Calculated properties

DFT-r2SCAN run on La6Mg23 in Fm-3m finished: enthalpy of formation = -0.11 eV per atom
r2SCAN+rVV10 run on triclinic CaHg10TcTe4S8 in P1 finished: crystallographic density Dx = 7.27 g/cc, energy relative to the most stable decomposition products = 185 meV atom⁻¹, crystal binding energy relative to isolated atoms = 2.39 eV per atom